compound; system; functional; remark; result
bulk AlAs (F-43m) in which Se substitutes for 6.25% of the As (N_Se = 1.4×10²¹ cm⁻³); periodic dopants in the neutral charge state, lattice vectors of the r2SCAN-relaxed undoped host, spin-orbit effects omitted; LAK on r2SCAN geometries; not checked against measurements; "ΔE of the lowest split CBM level (doped minus undoped) -0.198 eV; CB-edge spectral weight in the lowest split level 32 %; energy shift on doping of the second-lowest component of the split conduction band minimum 0.007 eV; unfolding weight of the second CBM sublevel in order of increasing energy 67 %"
c-SrTiO₃:Zr (Pm-3m) with Zr_Ti on 6.25% of Ti sites, 1.0×10²¹ cm⁻³; periodic dopants in the neutral charge state, lattice vectors of the r2SCAN-relaxed undoped host, spin-orbit effects omitted; LAK on r2SCAN geometries; "not checked against measurements; forms that distort the whole host were lower"; "ΔE of the lowest split CBM level (doped minus undoped) 0.040 eV; CB-edge spectral weight in the lowest split level 87 %; energy shift on doping of the second-lowest component of the split conduction band minimum 0.264 eV; unfolding weight of the second CBM sublevel in order of increasing energy 12 %"
cubic SrTiO3 (Pm-3m) with Hf on 12.5% of the Ti sites (2.1×10²¹ cm⁻³); periodic array of neutral dopants, at the undoped r2SCAN lattice, no spin-orbit coupling; HSE06 on r2SCAN geometries; "not checked against measurements; forms that distort the whole host were lower"; "ΔE of the lowest split CBM level (doped minus undoped) 0.065 eV; CB-edge spectral weight in the lowest split level 74 %; energy shift on doping of the second-lowest component of the split conduction band minimum 0.478 eV; unfolding weight of the second CBM sublevel in order of increasing energy 23 %"
O-doped 4H-SiC (P6₃mc, 1.56% of C sites substituted, 7.6×10²⁰ cm⁻³); neutral impurity under periodic boundary conditions, cubic-like (k) site surrounded by 4 Si, site-symmetry group m (C_s), cell held at the undoped r2SCAN lattice, without spin-orbit coupling; LAK on r2SCAN geometries; "not checked against measurements; another form is close in energy, and other methods may prefer it"; "ΔE of the lowest split CBM level (doped minus undoped) -0.006 eV; CB-edge spectral weight in the lowest split level 61 %; energy shift on doping of the second-lowest component of the split conduction band minimum 0.092 eV; unfolding weight of the second CBM sublevel in order of increasing energy 15 %; ΔE on doping (3rd-lowest sublevel of the split CB edge) 0.418 eV; weight of the third-lowest level split from the CBM 12 %"